DFT results

Crystal, Case, Method, Remark, log10 of the uptake rate ratio of W(110) to Si3N4 at 150 °C, log10 of the uptake rate ratio of W(110) to Si3N4 at 250 °C, log10 of the uptake rate ratio of W(110) to Si3N4 at 350 °C
bare W(110) versus amorphous Si3N4 with 4.3 NH2 and 4.3 NH per nm², "initial uptake of tricarbonyl(cycloheptatriene)molybdenum after the inhibitor bis(dimethylamino)dimethylsilane (100 Pa; a full layer wherever it stays), precursor at 10 Pa", transition-state theory on rev-vdW-DF2//r²SCAN+rVV10 (no better than guessing on published processes), "this method missed its lab check on sticking probabilities; first steps on ideal surfaces, not a film's selectivity; one patch of a glass that a learned potential made; the slab has a lower form; this approach missed its lab check on selectivity; uptake on W(110) is rough", -4.0, -3.9, -3.8